Calculated properties

Task: estimate the transition-state theory on ωB97M-V//r2SCAN+rVV10 result for the reaction [C4H10O3P]H* + Hf(OtBu)4 → [C4H10O3P]Hf(OtBu)3* + tBuOH (Hf(OtBu)4 = tetrakis(tert-butoxo)hafnium) at a full inhibitor layer of butylphosphonic acid (bound by BuPO3H2 + OH* → PC4H10O3* + H2O; 3.3 per nm²) on a-HfO2 (6.7 OH/nm²) (1.19 nm² cell, gas at 10 Pa) (remark: not checked against measurements; crowded by its periodic images; one patch of a glass that a learned potential made; with estimated vibrations).
Answer: activation energy for reaction out of the adsorbed state from the Arrhenius equation at 250 °C 1.21 eV and log10 of the rate constant from the adsorbed state in s⁻¹ at 250 °C -1.3

Task: estimate the transition-state theory on rev-vdW-DF2//r2SCAN+rVV10 result for the reaction Mo(PhEt)2 → C16H19Mo* + H* (by C-H scission; Mo(PhEt)2 = bis(ethylbenzene)molybdenum) at a full inhibitor layer of (dimethylamino)trimethylsilane (bound by SiMe3(NMe2) → SiC5H14N* + ½ H2; 2.0 per nm²), less one molecule per cell, on clean W(110) (1.48 nm² cell, gas at 10 Pa) (remark: not checked against measurements; with estimated vibrations).
Answer: activation energy for reaction out of the adsorbed state from the Arrhenius equation at 250 °C 0.08 eV, log10 of the rate constant from the adsorbed state in s⁻¹ at 250 °C 12.3 and lg(k_rev/s⁻¹), T = 250 °C 4.3

Task: estimate the transition-state theory on optB88-vdW//r2SCAN+rVV10 result for the reaction O-H* + MoO2Cl2 → O-MoO2Cl* + HCl at a full inhibitor layer of acetic acid (bound by AcOH + OH* → C2H3O2* + H2O; 3.4 per nm²) on a-SiO2 (4.1 OH/nm²) (1.45 nm² cell, gas at 10 Pa) (remark: not checked against measurements; one patch of a glass that a learned potential made; the slab has a lower form; with estimated vibrations).
Answer: activation energy for reaction out of the adsorbed state from the Arrhenius equation at 400 °C 1.41 eV, log10 of the rate constant from the adsorbed state in s⁻¹ at 400 °C 2.7, lg(k_rev/s⁻¹), T = 400 °C 7.6, EA (Arrhenius) for volatile product desorption at 400 °C 0.40 eV, log10[k_des(product) (s⁻¹)] at 400 °C 12.6 and log10 of the reaction probability per impingement at T = 400 °C -9.2

Q: What does transition-state theory on r2SCAN+rVV10 give for the reaction [C4H10O3P]* + MoCl5 → Cl* + [C4H10O3P]MoCl4* at a full inhibitor layer of butylphosphonic acid (bound by BuPO3H2 → PC4H10O3* + ½ H2; 5.7 per nm²), less one molecule per cell, on clean Ru(0001) (1.57 nm² cell, gas at 10 Pa) (remark: not checked against measurements; each molecule is taken to wait as the bound ion; from a constrained structure, not a true saddle; includes a rearrangement of the surface; the adsorbed precursor is ionized, so this holds only at about one per cell; the reference layer relaxed to a lower form; the top may be a constrained point on the way into the layer; with estimated vibrations)?
A: The activation energy for reaction out of the adsorbed state from the Arrhenius equation at 400 °C is 1.07 eV, the log10 of the frequency factor for reaction of the adsorbed molecule in s⁻¹ at 400 °C is 12.2 and the log10 of the rate constant from the adsorbed state in s⁻¹ at 400 °C is 4.2.

Q: What does transition-state theory on HSE06-D3(BJ)//r2SCAN+rVV10 give for the reaction [C3H4F3S]* + MoCl5 → Cl* + [C3H4F3S]MoCl4 at a full inhibitor layer of CF3C2H4SH (bound by CF3C2H4SH + OH* → C3H4SF3* + H2O; 2.7 per nm²), less one molecule per cell, on a-Al2O3 (7.2 OH/nm²) (1.11 nm² cell, gas at 10 Pa) (remark: not checked against measurements; from a constrained structure, not a true saddle; one patch of a glass that a learned potential made; the products lie above the transition state; the slab has a lower form; with estimated vibrations)?
A: The activation energy for reaction out of the adsorbed state from the Arrhenius equation at 400 °C is 0.59 eV, the log10 of the rate constant from the adsorbed state in s⁻¹ at 400 °C is 8.8 and the log10 of the reaction probability per impingement at T = 400 °C is 0.0.

Q: What does transition-state theory on HSE06-D3(BJ)//r2SCAN+rVV10 give for the reaction N-H* + MoCl5 → N-MoCl4* + HCl at a full inhibitor layer of pinacolborane (bound by HBpin + H* → BC6H12O2* + H2; 1.7 per nm²), less one molecule per cell, on NH2/NH-terminated amorphous Si3N4 (4.3 NH2/nm², 4.3 NH/nm²) (1.16 nm² cell, gas at 10 Pa) (remark: not checked against measurements; its edge-sharing tetrahedra may be unusually reactive; one patch of a glass that a learned potential made; the slab has a lower form; with estimated vibrations)?
A: The activation energy for reaction out of the adsorbed state from the Arrhenius equation at 400 °C is 0.44 eV, the log10 of the rate constant from the adsorbed state in s⁻¹ at 400 °C is 9.9, the lg(k_rev/s⁻¹), T = 400 °C is 9.2 and the log10 of the reaction probability per impingement at T = 400 °C is 0.0.

Q: What does transition-state theory on rev-vdW-DF2//r2SCAN+rVV10 give for the reaction MoCp2H2 → MoH(C5H5)2* + H* (MoCp2H2 = bis(cyclopentadienyl)dihydridomolybdenum) on clean Cu(111) (0.88 nm² cell, gas at 10 Pa) (remark: this method missed its lab check on sticking probabilities)?
A: The activation energy for reaction out of the adsorbed state from the Arrhenius equation at 250 °C is 0.56 eV, the log10 of the rate constant from the adsorbed state in s⁻¹ at 250 °C is 7.9, the lg(k_rev/s⁻¹), T = 250 °C is 11.9 and the log10 of the reaction probability per impingement at T = 250 °C is -0.1.

Q: What does transition-state theory on r2SCAN+rVV10 give for the reaction O-H* + MoCl5 → O-MoCl4* + HCl at a full inhibitor layer of (dimethylamino)trimethylsilane (bound by SiMe3(NMe2) + H* → SiC3H9* + C2H7N; 2.7 per nm²), less one molecule per cell, on amorphous WO3 with 4.1 OH/nm² (model of the native oxide on W) (1.46 nm² cell, gas at 10 Pa) (remark: not checked against measurements; from a constrained structure, not a true saddle; may be too low, as electrons probably enter the slab's coarsely sampled conduction band; one patch of a glass that a learned potential made; with estimated vibrations)?
A: The activation energy for reaction out of the adsorbed state from the Arrhenius equation at 400 °C is 1.49 eV, the log10 of the frequency factor for reaction of the adsorbed molecule in s⁻¹ at 400 °C is 13.2, the log10 of the rate constant from the adsorbed state in s⁻¹ at 400 °C is 2.0 and the log10 of the reaction probability per impingement at T = 400 °C is -9.4.

Q: What does transition-state theory on r2SCAN+rVV10 give for the reaction [C6H5N]H* + MoO2Cl2 → [C6H5N]MoO2Cl* + HCl at a full inhibitor layer of aniline (bound by aniline → C6H6N* + ½ H2; 2.6 per nm²) on clean Mo(110) (1.54 nm² cell, gas at 10 Pa) (remark: not checked against measurements; the adsorbed precursor is ionized, so this holds only at about one per cell; with estimated vibrations)?
A: The activation energy for reaction out of the adsorbed state from the Arrhenius equation at 400 °C is 1.57 eV, the log10 of the frequency factor for reaction of the adsorbed molecule in s⁻¹ at 400 °C is 11.5 and the log10 of the rate constant from the adsorbed state in s⁻¹ at 400 °C is -0.3.

Task: estimate the transition-state theory on ωB97M-V//r2SCAN+rVV10 result for the reaction O-H* + Ru(tmm)(CO)3 → O-Ru(CO)3(tmm·H)* (Ru(tmm)(CO)3 = tricarbonyl(trimethylenemethane)ruthenium) at a full inhibitor layer of trimethoxy(propyl)silane (bound by Si(nPr)(OMe)3 + H* → SiC5H13O2* + CH4O; 2.3 per nm²) on hydroxylated monoclinic ZrO2(-111) facet bearing 4.5 bridging OH groups per square nanometer (1.33 nm² cell, gas at 10 Pa) (remark: not checked against measurements; from a constrained structure, not a true saddle; with estimated vibrations).
Answer: activation energy for reaction out of the adsorbed state from the Arrhenius equation at 250 °C 3.72 eV, log10 of the rate constant from the adsorbed state in s⁻¹ at 250 °C -22.6 and log10 of the reaction probability per impingement at T = 250 °C -35.9